## WPt2Ni in I-4m2
PET-OMat-S (machine-learned potential) results
formation energy per atom: -0.20 eV per atom

## SrMgZnAl in F-43m, at a pressure of 1.5 GPa
DFT-LDA results
frequency of the lowest Γ-point optical mode (negative values denote imaginary frequencies): 116.3 1/cm

## Cu2SiSe3 in Cmc21
hybrid DFT (HSE06) results
atomic volume: 21.1 Å³ per atom

## CaF2 in Fm-3m, started as Immm
PET-OMAD-S (machine-learned potential) results
bulk elastic modulus: 83 GPa
measured: bulk modulus = 81 GPa (fluorite, isothermal, diamond anvil cell XRD)